Calculated properties

crystal, system, functional, remark, result
isolated neutral Ti–Au diatomic system, "lowest electronic state found, positive if the Au end is positive", scalar-relativistic r2SCAN, -, dipole moment μ at an interatomic distance of 2.2 Å -1.49 D
isolated neutral O–Ar diatomic system, "lowest electronic state found, positive if the Ar end is positive", scalar-relativistic r2SCAN, -, dipole moment μ at an interatomic distance of 2.4 Å 0.50 D; dipole moment μ at an interatomic distance of 2.6 Å 0.32 D; dipole moment μ at an interatomic distance of 2.8 Å 0.20 D
gaseous InFCl2, -, PBE0-D3(BJ), -, "dipole moment of the molecule, μ 1.02 D; highest occupied molecular orbital (HOMO) energy -9.65 eV; calculated HOMO-LUMO separation 6.61 eV; E_ZPE 10.2 kJ/mol; absolute entropy at 298 K (standard state) 337 J/(mol K); harmonic frequency of the strongest IR band 614 1/cm"
gaseous GaH3(NH3), -, PBE0-D3(BJ), -, "dipole moment of the molecule, μ 4.90 D; highest occupied molecular orbital (HOMO) energy -7.50 eV; calculated HOMO-LUMO separation 6.61 eV; E_ZPE 154.6 kJ/mol; absolute entropy at 298 K (standard state) 283 J/(mol K); harmonic frequency of the strongest IR band 1918 1/cm"
gaseous BMe2, -, PBE0-D3(BJ), -, "dipole moment of the molecule, μ 1.06 D; highest occupied molecular orbital (HOMO) energy -4.94 eV; calculated HOMO-LUMO separation 4.09 eV; E_ZPE 193.3 kJ/mol; absolute entropy at 298 K (standard state) 291 J/(mol K); harmonic frequency of the strongest IR band 1328 1/cm"
gaseous RuH(CH3O)(dmbd)(CO)2, "dmbd: 2,3-dimethylbutadiene", ωB97X-D3(BJ), "a species has a lower, rearranged form", electric dipole magnitude 4.62 D
gaseous V(NH2)(OH)Cl3, -, ωB97X-D3(BJ), -, electric dipole magnitude 4.26 D
gaseous Zr(hmds)(OMe)3, hmds: bis(trimethylsilyl)amido, PBE0-D3(BJ), -, "dipole moment of the molecule, μ 1.21 D; highest occupied molecular orbital (HOMO) energy -6.71 eV; calculated HOMO-LUMO separation 6.37 eV; E_ZPE 926.0 kJ/mol; absolute entropy at 298 K (standard state) 782 J/(mol K); harmonic frequency of the strongest IR band 1211 1/cm"